Calculated properties

At the HSE06 level, V_O with added F near the a-Al2O3/a-InGaZnO4 interface (a-Al2O3 side of interface 2, d = 5.1 Å) (remark: one site in one model; includes a wider rearrangement of the stack; a lower structure may be missing; not checked against measurements) shows an E_reaction (passivation, F2 reservoir) at EF = E_midgap of amorphous InGaZnO4, negative for exothermic of -2.32 eV and a defect passivation energy using HF precursor, 1/2 H2 released, mid-gap Fermi level of amorphous InGaZnO4 (negative = energy released) of 0.58 eV.